First-principles data

1. solute F at the Σ11 (113) [1-10] symmetric tilt boundary of a bcc Mo bicrystal, with 1.01 solute atoms per square nanometre: RPBE (remark: the same calculation in r2SCAN missed its lab check) lowest segregation energy E_seg,min with respect to the most stable solute site in bulk Mo (negative if bound) -2.47 eV